Calculated properties

Within DFT-r2SCAN, Zr2IrAl3 (11-20) (space group P63/mmc) is found to have a work function of 4.00 eV.
Within DFT-HSE06, BaY2F8 (space group I222) is found to have a computed least direct gap of 8.74 eV.
Cu2NiSiO5 (space group C2/m) was studied in DFT-HSE06, where its computed least direct gap equals 3.60 eV.
Within DFT-r2SCAN, ScAsTe (space group Pnma) is found to have a mass that the first step takes up as O2 of 3.2 %.
FeCo5Ge3 (space group P63/mcm) was studied in DFT-r2SCAN, where its magnetisation μ0M in r2SCAN equals 0.50 T.
Within DFT-r2SCAN, CuCdP (space group F-43m) is found to have a density of 6.68 g/cm³, an energy above competing phases of 176 meV/atom, a cohesive energy of 2.73 eV/atom and a states at Fermi level of 0.24 per eV per atom.
anti-Ruddlesden-Popper Ca4Sb2O (space group I4/mmm) was studied in r2SCAN+rVV10, where its bulk modulus equals 55 GPa.
Within DFT-r2SCAN, Li2AgF6 (space group P42/mnm) is found to have an energy to give off F2 of 0.27 eV per molecule and a mass that the first step gives off as F2 of 8.1 %.
antifluorite Rb2Se (space group Fm-3m) was studied in the RPA on a second structure type (on r2SCAN's orbitals), where its relative energy of the rutile form by the RPA equals 126 meV per atom and its absolute RPA energy difference from the rutile form equals 126 meV per atom.
Within DFT-r2SCAN, MoMn2B4 (112) (space group Immm) is found to have a work function of 4.75 eV.
Within r2SCAN+U, Cu11O2(AsO4)6 (space group P-1) (remark: the magnetic order is undecided) is found to have a net magnetic moment of 0.12 μB/atom.
Within OFR2, Co3Ga3Ge (space group R-3m) is found to have a formation energy of -0.17 eV/atom.